Computed values

Crystal  Symmetry  Theory  dNN(Mn–O) [Å]  dNN(Bi–O) [Å]
BiMn7O12  Im-3  r2SCAN  1.93  2.65